DFT results

## monoclinic Al1 Cu2 In1 O4 [C2/m]
DFT (PBEsol) results
electron effective mass m*: 0.53 m_0

## orthorhombic La1 O7 Y1 Zr2 [Imma]
DFT (PBE) results
electron effective mass m*: 0.79 m_0

## monoclinic gallium monotelluride [C2/m], two-dimensional crystal, 1 ML
PBE+D3(BJ) results
electron effective mass m*: 0.31 m_0

## α-trilithium antimonide
DFT (LDA) results
electron effective mass m*: 0.27 m_0

## orthorhombic As2 Bi2 Cs1 Pd2 Rb3 [Amm2]
DFT (PBE) results
electron effective mass m*: 0.23 m_0

## MgGeTi2O6 [R3]
DFT (PBE) results
remark: doubtful
electron effective mass m*: 2.51 m_0

## orthorhombic lead zirconate titanate 50/50 [Amm2]
DFT (PBE) results
remark: doubtful
electron effective mass m*: 0.52 m_0

## B3 beryllium selenide
PBE+D3(BJ) results
electron effective mass m*: 0.35 m_0

## trigonal Cd1 H2 O2 [P-3m1], two-dimensional crystal, 4-layer slab
r2SCAN+D3(BJ) results
electron effective mass m*: 0.32 m_0

## SnPtS2Se2 [Pm], sheet, 1 layer
DFT (LDA) results
electron effective mass m*: 0.47 m_0

## cubic Br3 Cl1 Cs4 [Im-3m]
DFT (PBEsol) results
electron effective mass m*: 0.30 m_0

## Bi1 S2 Sb1 Se1, two-dimensional crystal
DFT (PBE) results
electron effective mass m*: 0.15 m_0

## cubic Si5 Sn3 [P-43m]
DFT (r2SCAN) results
electron effective mass m*: 0.18 m_0

## orthorhombic Ge2 O5 Zn1 [Cmcm]
DFT (r2SCAN) results
electron effective mass m*: 0.27 m_0

## trigonal Ga2 S1 Se1 [P3m1], two-dimensional crystal, 3-layer slab
PBE+D3 results
remark: doubtful
electron effective mass m*: 0.42 m_0

## 3R-molybdenum(IV) selenide
optB88-vdW results
remark: doubtful
electron effective mass m*: 0.66 m_0
measured: MoSe2 (P63/mmc): electron mass = 0.8 m_e (monolayer)

## rhombohedral chromium silicon tritelluride [R-3]
PBE+D3(BJ) results
remark: doubtful: the gap is so narrow that the bands may be inverted
electron effective mass m*: 0.93 m_0

## Y2Sc3Al2InN8 [Pmm2]
DFT (PBE) results
electron effective mass m*: 0.33 m_0

## Mn2AsPS6, sheet
DFT (PBEsol) results
remark: doubtful: the gap is so narrow that the bands may be inverted
electron effective mass m*: 2.16 m_0

## monoclinic Cd2 Hg1 S2 Se1 [Cm]
DFT (PBE) results
electron effective mass m*: 0.06 m_0

## Cs3SrPb2Cl9 [P-3m1]
DFT (r2SCAN) results
electron effective mass m*: 0.52 m_0

## ZnSn3O4 [I4mm]
PBE+D3(BJ) results
electron effective mass m*: 0.34 m_0

## Ge4SSe3 [Pm]
DFT (LDA) results
electron effective mass m*: 0.18 m_0

## orthorhombic Ba1 Ca1 O12 Pb2 Ti4 [Amm2]
PBE+U results
remark: doubtful
electron effective mass m*: 1.08 m_0

## LaLuY2O6 [P3m1]
DFT (PBE) results
electron effective mass m*: 1.67 m_0

## cubic Mg3 Se4 Zn1 [P-43m]
WC results
electron effective mass m*: 0.16 m_0

## tetragonal Ag2 O8 Re1 Tc1 [I-4]
DFT (r2SCAN) results
electron effective mass m*: 1.26 m_0

## trigonal As1 B6 P2 Sb3 [P31m]
DFT (PBE) results
remark: doubtful: the gap is so narrow that the bands may be inverted
electron effective mass m*: 0.34 m_0

## monoclinic Ga4 S1 Te3 [Cm]
r2SCAN+D3(BJ)-ATM results
remark: doubtful
electron effective mass m*: 0.26 m_0

## α-platinic oxide [P-3m1], two-dimensional crystal, 2-layer slab
LDA (VWN) results
electron effective mass m*: 1.08 m_0

## GeP [C2/m], sheet, 3 layers
PBE+D3(BJ) results
electron effective mass m*: 0.37 m_0

## monoclinic Mo2 S3 Se1 [P2/m], two-dimensional crystal, 1 ML
PBE+D3(BJ) results
electron effective mass m*: 0.54 m_0